Calculated properties

La4Sn5Ge2 [P2/m, no. 10] was studied in r2SCAN meta-GGA, where its magnetic moment per atom equals 0.00 μ_B/atom.

Within r2SCAN+rVV10, Ca3Y2Te3Se2 [R3m, no. 160] is found to have a density ρ of 4.95 g/cm³, a signed distance to the hull of all other phases (positive above) of 27 meV per atom, a cohesive energy of 4.78 eV atom⁻¹ and a density of states at the Fermi level of 0.19 per eV per atom.

Within HSE06 with spin-orbit coupling, AlSiTe [R-3m, no. 166] is found to have a calculated band gap E_g of 1.40 eV.

Mg5Ni8O13 [P3] was studied in r2SCAN+U, where its magnetic moment per atom equals 0.00 μ_B/atom.